DFT results

[r²SCAN] low-density amorphous InGaZnO₄ (5.53 g/cm³), Zn atom (with a share of the trapped electrons; neighbours O at 1.97, 2.17 and 2.19 Å; nearest metal Zn at 2.43 Å; 3.58 Å from the defect) at interstitial H (charge -1; as a hydroxyl; nearest metals Zn at 2.6 Å, In at 2.8 Å, Ga at 2.9 Å, Ga at 2.9 Å and In at 3.1 Å) (remark: not checked against measurements; a learned potential made the glass; it may ionize in a larger cell; metals trap two of the electrons, and in HSE06 such forms are almost never as stable as charge +1; without the cell's charged background, about 0.2 eV higher per unit of positive charge; with the core hole its sign may differ): initial-state Zn 1s binding-energy shift (relative to its element's mean in the defect-free film) = 0.15 eV, initial-state Zn 1s binding-energy shift (relative to the same atom without the defect) = 0.13 eV